Task: estimate the r2SCAN result for substitutional Cl (Si site) at the (110) twin boundary of NiSi in the MnP structure (number of solute atoms per unit GB area = 1.47 nm⁻²) (remark: not checked against measurements).
Answer: minimum E_seg with respect to an equivalent bulk NiSi site (negative if bound) -0.49 eV